First-principles data

| Crystal | System | Functional | Remark | Result |
|---|---|---|---|---|
| SiO<sub>2</sub>(101) surface (α-cristobalite) bearing 4.9 OH/nm² as single silanols | reaction O-Co(iPr-amd)* + NH3 → O-Co(NH2)* + HiPr-amd (co-reactant's ligand exchange; following O-H* + Co(iPr-amd)2 → O-Co(iPr-amd)* + HiPr-amd; the grafted Co is bonded to one O and one OH of the surface; iPr-amd = N,N'-diisopropylacetamidinato), lateral cell area of 1.63 nm² | transition-state theory on rev-vdW-DF2//r2SCAN+rVV10 | r2SCAN+rVV10 missed its lab check on barriers; a barrierless path may exist; the products lie above the transition state; the reference surface isn't in its lowest form; the reference surface relaxed to a lower form | log10 of the rate constant of crossing the barrier in s⁻¹ (from the adsorbed state, 400 °C) 8.2 |
| otherwise unpassivated Ge(001)-(2×1) | reaction CH2* → CH* + H* (decomposition of an adsorbed fragment; the group's H moves to a surface Ge atom that is two bonds from its site) bridging the two atoms of one dimer (Ge and Ge), lateral cell area of 2.56 nm² | transition-state theory on rev-vdW-DF2//r2SCAN+rVV10 | r2SCAN+rVV10 missed its lab check on barriers; other bonds change too; the surface rearranged as it relaxed | log10 of the rate constant of crossing the barrier in s⁻¹ (from the start of the path, 300 °C) -6.8; log10 of the rate constant of crossing the barrier in s⁻¹ (from the start of the path, 400 °C) -3.8; log10 of the rate constant of crossing the barrier in s⁻¹ (from the start of the path, 500 °C) -1.6 |